r2SCAN with semicore states gives an O atom (bonded to 1 In, 2 Ga and 1 Zn at 1.84 to 2.27 Å) in a-InGaZnO₄ at a low density of 5.53 g/cm³ (pristine structure from quench run 1) (remark: such values missed their lab check; a learned potential made the glass) a ¹⁷O quadrupolar coupling constant C_Q of -2.99 MHz. DFT (r2SCAN) gives an O atom (bonded to 1 In, 1 Ga and 2 Zn; 3.99 Å from the defect) at interstitial H (charge -1; as a hydroxyl; nearest metals Ga at 2.5 Å, In at 2.5 Å, In at 2.6 Å, In at 2.7 Å and Zn at 2.8 Å) in amorphous multicomponent oxide with In, Ga and Zn cations in a mole ratio of 1:1:4 (remark: such values missed their lab check; a learned potential made the glass; it may ionize in a larger cell; metals trap two of the electrons, and in HSE06 such forms are almost never as stable as charge +1; includes a lasting rearrangement of the glass) a ¹⁷O quadrupolar coupling constant C_Q of 1.98 MHz and a ηQ of 0.44. LAK on r2SCAN geometries predicts that an O atom (bonded to 1 In, 1 Ga and 1 Zn; 2.60 Å from the defect) at interstitial H (charge -1; as a hydroxyl; nearest metals Zn at 2.6 Å, In at 2.7 Å, In at 2.7 Å, Zn at 2.9 Å and In at 2.9 Å) in amorphous multicomponent oxide with In, Ga and Zn cations in a mole ratio of 2:1:2 (remark: such values missed their lab check; a learned potential made the glass; it may ionize in a larger cell; metals trap two of the electrons, and in HSE06 such forms are almost never as stable as charge +1) has a ¹⁷O quadrupolar coupling constant C_Q of 4.43 MHz. HSE06 on r2SCAN geometries predicts that an O atom (bonded to 3 In and 1 Ga; 2.68 Å from the defect) at an O vacancy holding one H (charge +1; as H on metal; the missing O was bonded to 1 In and 2 Ga; nearest metals Ga at 1.8 Å, In at 2.0 Å, Ga at 2.7 Å, Zn at 3.2 Å and In at 3.3 Å) in amorphous multicomponent oxide with In, Ga and Zn cations in a mole ratio of 2:1:1 (remark: such values missed their lab check; a learned potential made the glass; the sign means little, as η is near 1) has a ¹⁷O quadrupolar coupling constant C_Q of -3.45 MHz.